Computed values

## bare Cu(110), tricarbonyl(trimethylenemethane)ruthenium adsorbed on a full inhibitor layer of aniline (bound by aniline → C6H6N* + ½ H2; 3.7 per nm²), less one molecule per cell,, 1.08 nm² cell
transition-state theory on r²SCAN+rVV10 results
remark: not checked against measurements; with estimated vibrations
Arrhenius desorption activation energy of the intact molecule at 250 °C: 0.69 eV
log10 of the prefactor of molecular desorption in s⁻¹ at 250 °C: 17.6
lg(k_des/s⁻¹), molecular desorption, T = 150 °C: 9.3
lg(k_des/s⁻¹), molecular desorption, T = 250 °C: 10.9
lg(k_des/s⁻¹), molecular desorption, T = 350 °C: 12.0

## bare TiN(100) surface, reaction C2H5S* → C2H4 + S* + H* at a full inhibitor layer of diethyl sulfide (bound by Et2S → C2H5S* + C2H5*; 2.2 per nm²), 1.78 nm² surface unit cell
r²SCAN+rVV10 results
remark: this method missed its lab check on layers' densities and losses
activation barrier: 1.96 eV
reaction energy with products adsorbed: 1.52 eV
reaction energy to the separated products: 1.98 eV
energy required to desorb the gaseous product: 0.47 eV

## bare CoSi2(111) with the surface stacking sequence Si/Co/Si, reaction Mo(CO)6 → Mo(CO)5* + CO*, 1.10 nm² surface unit cell
RPBE//r²SCAN+rVV10 results
remark: r2SCAN+rVV10 missed its lab check on barriers; a higher saddle may lie on the way; a lower, reacted state exists; includes a rearrangement of the surface; other bonds change too; the adsorbed molecule has a nearly broken bond
activation energy from the adsorbed state: 0.17 eV

## aminated (001) facet of monoclinic HfO2 with bridge sites occupied by NH2 at 3.8 groups/nm² and OH at 3.8 groups/nm², reaction N-H* + HfCl4 → N-HfCl3* + HCl at a full inhibitor layer of aniline (bound by aniline + NH2* → C6H6N* + NH3; 3.8 per nm²), less one molecule per cell,, in-plane cell area 1.06 nm², pressure of the gas 10 Pa
transition-state theory on HSE06-D3(BJ)//r²SCAN+rVV10 results
remark: not checked against measurements; the slab has a lower form; with estimated vibrations
log10 k_fwd (k_fwd in s⁻¹, adsorbed reactant) at 250 °C: -0.3

## clean (110) facet of Mo, reaction Mo(CO)6 → Mo(CO)6* (between the inhibitors) at a full inhibitor layer of C6H6 (bound by C6H6 → C6H5* + ½ H2; 2.6 per nm²), in-plane cell area 1.54 nm², pressure of the gas 10 Pa
transition-state theory on r²SCAN+rVV10 results
remark: not checked against measurements; from a constrained structure, not a true saddle; the inhibitors move aside, over an unknown barrier; the top is only an upper limit; the top may be a constrained point on the way into the layer; with estimated vibrations
Arrhenius activation energy of the reaction from the adsorbed state at 250 °C: 0.67 eV
lg(A/s⁻¹) for the forward reaction of the adsorbed reactant, T = 250 °C: 9.4
log10 k_fwd (k_fwd in s⁻¹, adsorbed reactant) at 250 °C: 2.9
log10(k_rev/s⁻¹) at 250 °C: -15.7
log10 of the reactive sticking probability at 250 °C: -9.2

## clean (0001) facet of Ru, reaction [C4H10O3Si]* + Ru(tmm)(CO)3 → [C4H10O3Si]Ru(tmm)(CO)2* + CO (Ru(tmm)(CO)3 = tricarbonyl(trimethylenemethane)ruthenium) at a full inhibitor layer of butyltrihydroxysilane (bound by Si(nBu)(OH)3 → SiC4H11O3* + ½ H2; 5.1 per nm²), less one molecule per cell,, 1.57 nm² surface unit cell
r²SCAN+rVV10 results
remark: the reference layer relaxed to a lower form
d(Ru–O) of the reacting pair at the TS: 2.22 Å
d(Ru–C) of the reacting pair at the TS: 2.90 Å

## clean (110) facet of W, reaction Hf(NMe2)4 → C8H23HfN4* + H* (by C-H scission; Hf(NMe2)4 = tetrakis(dimethylamido)hafnium) at a full inhibitor layer of phenol (bound by phenol → C6H5O* + ½ H2; 2.7 per nm²), less one molecule per cell,, in-plane cell area 1.48 nm², pressure of the gas 10 Pa
transition-state theory on r²SCAN+rVV10 results
remark: not checked against measurements; an unconfirmed saddle; with estimated vibrations
log10(k_rev/s⁻¹) at 250 °C: 1.9
log10 of the reactive sticking probability at 250 °C: -5.3

## amorphous SiO2 surface with an OH density of 4.1 nm⁻², reaction Si(OH)(OtBu)3 → C12H27O4Si* + H* (by O-H scission, and then H2O leaves to the gas; Si(OH)(OtBu)3 = tris(tert-butoxy)(hydroxy)silane) at a full inhibitor layer of (dimethylamino)trimethylsilane (bound by SiMe3(NMe2) + H* → SiC3H9* + C2H7N; 2.8 per nm²), 1.45 nm² surface unit cell
ωB97M-V//r²SCAN+rVV10 results
remark: not checked against measurements; one patch of a glass that a learned potential made; the slab has a lower form
ΔE, separated reactants → adsorbed products: 1.53 eV
reaction energy from the separated reactants to the separated products: 1.69 eV

## O-MoO2Br*-bearing hydroxylated monoclinic ZrO2(-111) (4.5 bridging OH per nm²), from O-H* + MoO2Br2 → O-MoO2Br* + HBr, reaction MoO2Br* + H2 → MoHO2* + HBr, 1.33 nm² surface unit cell
optB88-vdW//r²SCAN+rVV10 results
remark: not checked against measurements; the reference surface relaxed to a lower form
transition-state level, with the zero of energy at the separated reactants: 1.56 eV
ΔE, separated reactants → adsorbed products: 1.46 eV
reaction energy from the separated reactants to the separated products: 1.68 eV
energy required to desorb the gaseous product: 0.22 eV

## clean (111) facet of Pt, reaction Ru(tmm)(CO)3 → C7H5O3Ru* + H* (by C-H scission; Ru(tmm)(CO)3 = tricarbonyl(trimethylenemethane)ruthenium) at a full inhibitor layer of butanal (bound by butanal → C4H7O* + ½ H2; 5.4 per nm²), 1.67 nm² surface unit cell
optB88-vdW//r²SCAN+rVV10 results
remark: not checked against measurements; a higher saddle may lie on the way; an unconfirmed saddle; the inhibitors move aside, over an unknown barrier; the reference layer relaxed to a lower form
transition-state level, with the zero of energy at the separated reactants: 3.00 eV
activation energy from the adsorbed state: 3.53 eV
ΔE_TS, inhibited minus uninhibited surface, each at its best site: 5.21 eV

## bare amorphous Al2O3, reaction HfCl4 → HfCl3* + Cl* at a full inhibitor layer of aniline (bound by aniline → C6H6N* + H*; 2.7 per nm²), 1.11 nm² cell
ωB97M-V//r²SCAN+rVV10 results
remark: not checked against measurements; one patch of a glass that a learned potential made; other bonds change too
ΔE, separated reactants → adsorbed products: -0.82 eV

## (110) face of silicon in which every outermost atom carries one hydrogen atom, reaction Si-H* + Ru(dmbd)(CO)3 → Si-Ru(CO)3(dmbd·H)* (Ru(dmbd)(CO)3 = tricarbonyl(2,3-dimethylbutadiene)ruthenium), 1.25 nm² surface unit cell
optB88-vdW//r²SCAN+rVV10 results
remark: not checked against measurements
ΔE, separated reactants → adsorbed products: 0.26 eV

## (2×1)-reconstructed Si0.5Ge0.5(100) with each dimer atom capped by one Cl, reaction Cl* + Si3H8 → SiH3* + SiH2(SiH3)Cl, 1.22 nm² surface unit cell
optB88-vdW//r²SCAN+rVV10 results
remark: r2SCAN+rVV10 missed its lab check on barriers; a lower path may exist; one random arrangement of the alloy
activation energy from the adsorbed state: 1.78 eV
transition-state level, with the zero of energy at the separated reactants: 1.32 eV

## amorphous MoO3 with 4.1 OH per nm² (a model of molybdenum's native oxide), tricarbonyl(trimethylenemethane)ruthenium adsorbed on a full inhibitor layer of ethanol (bound by EtOH + OH* → C2H5O* + H2O; 3.4 per nm²), 1.46 nm² cell
transition-state theory on r²SCAN+rVV10 results
remark: not checked against measurements; one patch of a glass that a learned potential made; with estimated vibrations
Arrhenius desorption activation energy of the intact molecule at 250 °C: 0.60 eV
log10 of the prefactor of molecular desorption in s⁻¹ at 250 °C: 17.6
lg(k_des/s⁻¹), molecular desorption, T = 150 °C: 10.4
lg(k_des/s⁻¹), molecular desorption, T = 250 °C: 11.8
lg(k_des/s⁻¹), molecular desorption, T = 350 °C: 12.7

## amorphous WO3 with 4.1 OH per nm² (a model of tungsten's native oxide), carrying the product of Mo(PhEt)2 → Mo(PhEt)* + PhEt, reaction Mo(PhEt)* + H2 → Mo(H2)* + PhEt, 1.46 nm² surface unit cell
r²SCAN+rVV10 results
remark: not checked against measurements; one patch of a glass that a learned potential made; the precursor's own reaction is doubtful
reaction energy from the separated reactants to the separated products: 1.40 eV
reaction energy between isolated reactants and isolated products, surface annealed: 1.15 eV

## β-Si3N4(0001) with 6.0 Cl and 6.0 NH per nm², reaction Ru(dmbd)(CO)3 → Ru(dmbd)(CO)2* + CO (Ru(dmbd)(CO)3 = tricarbonyl(2,3-dimethylbutadiene)ruthenium), 1.50 nm² cell, gas at 10 Pa
transition-state theory on r²SCAN+rVV10 results
remark: this method missed its lab check on sticking probabilities
base-10 logarithm of the per-site net rate in s⁻¹ at 150 °C, assuming no competing reactions: -15.3
base-10 logarithm of the per-site net rate in s⁻¹ at 250 °C, assuming no competing reactions: -12.4
base-10 logarithm of the per-site net rate in s⁻¹ at 350 °C, assuming no competing reactions: -10.5
base-10 logarithm of the per-site net rate in s⁻¹ at 450 °C, assuming no competing reactions: -9.0

## hydroxylated (0001) face of hexagonal wurtzite ZnO with OH in bridging positions at 5.6 groups per nm², reaction HfCp(NMe2)3 → Hf(C5H5)(NMe2)2* + NMe2* (HfCp(NMe2)3 = (cyclopentadienyl)tris(dimethylamido)hafnium), in-plane cell area 1.08 nm², pressure of the gas 10 Pa
transition-state theory on r²SCAN+rVV10 results
remark: this method missed its lab check on sticking probabilities; a lower, reacted state exists; includes a rearrangement of the surface; the adsorbed molecule has a nearly broken bond; the polar slab has an unscreened field; the saddle may be that of another motion; with estimated vibrations
lg(A/s⁻¹) for the forward reaction of the adsorbed reactant, T = 250 °C: 12.5
log10 k_fwd (k_fwd in s⁻¹, adsorbed reactant) at 250 °C: 5.7

## wurtzite CoO(0001) with 5.7 bridging OH per nm² (a model of native cobalt oxide), HfCl4 adsorbed on a full inhibitor layer of butylphosphonic acid (bound by BuPO3H2 → PC4H10O3* + H*; 2.8 per nm²), in-plane cell area 1.40 nm², pressure of the gas 10 Pa
transition-state theory on r²SCAN+rVV10 results
remark: not checked against measurements; it binds more strongly between the inhibitors; with estimated vibrations
log10 of the equilibrium fractional coverage by the intact molecule at 250 °C, ignoring reactions: -0.2

## hexagonal La2O3(0001) surface with a hydroxyl density of 10.0 OH/nm², MoF6 adsorbed, 1.20 nm² surface unit cell
transition-state theory on HSE06-D3(BJ)//r²SCAN+rVV10 results
remark: not checked against measurements; includes a surface proton's move; the slab has a lower form; the surface has many forms, and lower ones may exist
Arrhenius desorption activation energy of the intact molecule at 250 °C: 3.51 eV
lg(k_des/s⁻¹), molecular desorption, T = 150 °C: -23.0
lg(k_des/s⁻¹), molecular desorption, T = 250 °C: -15.0
lg(k_des/s⁻¹), molecular desorption, T = 350 °C: -9.5
lg(k_des/s⁻¹), molecular desorption, T = 450 °C: -5.6

## pristine W-terminated WC(0001) surface, reaction [C6H5N]H* + HfCl4 → [C6H5N]HfCl3* + HCl at a full inhibitor layer of aniline (bound by aniline → C6H6N* + ½ H2; 3.4 per nm²), 0.88 nm² surface unit cell
rev-vdW-DF2//r²SCAN+rVV10 results
remark: not checked against measurements; from a constrained structure, not a true saddle; the layer has a lower form; the products lie above the transition state
transition-state level, with the zero of energy at the separated reactants: 0.42 eV